## cubic In1 La7 (Fm-3m, no. 225)
LDA results
DOS near E_F (about ±0.4 eV): 1.316 states/eV per atom

## orthorhombic Al1 Pd2 (Pnma, no. 62), Cd on the Al site, sublattice concentration 1/8
GGA-PBEsol results
DOS near E_F (about ±0.4 eV): 0.361 states/eV per atom